Q: What does r2SCAN give for Rb$_{2}$TlCuF$_{6}$ [Fm$\bar{3}$m]?
A: The DOS(E$_{F}$) (with SOC) is 0.04 per eV per atom.